Simulation summary

Sr8Ru15As16 in P-4m2 was studied in DFT (r2SCAN), where its formation energy equals -0.8 eV per atom. GaTaF6 in P2/c was studied in r²SCAN+rVV10, where its formation energy equals -3.1 eV per atom. BaRa2Te3 in P-3m1, no. 164 was studied in hybrid DFT (HSE06), where its formation energy equals -2.0 eV per atom. Within DFT (r2SCAN), BaN3Zr2 in P-3m1, no. 164 is found to have a formation energy of -1.6 eV per atom. HKMg2O12RhSb3 in P-1, no. 2 was studied in DFT (r2SCAN), where its formation energy equals -1.8 eV per atom. Within DFT (r2SCAN), AlPSe4SiZn2 in C2221, no. 20 is found to have a formation energy of -0.7 eV per atom. calcium arsenate in C2/c, no. 15 was studied in DFT (r2SCAN), where its formation energy equals -2.5 eV per atom. As measured, Ca3(AsO4)2 (R3c) has a formation enthalpy of -3298.7 kJ/mol, or -2.6299 eV/atom (single crystal, 298 K). Sc23SnSe24S24 in P-1 was studied in DFT (r2SCAN), where its formation energy equals -1.6 eV per atom. Fe4Ge3Mn6Si3 in P-62m, no. 189 was studied in DFT (r2SCAN), where its formation energy equals -0.2 eV per atom. SrCd2As2 in P-3m1 was studied in DFT (r2SCAN), where its formation energy equals -0.8 eV per atom. Ni3Pt8Zn in P-3m1, no. 164 was studied in DFT (r2SCAN), where its formation energy equals -0.2 eV per atom.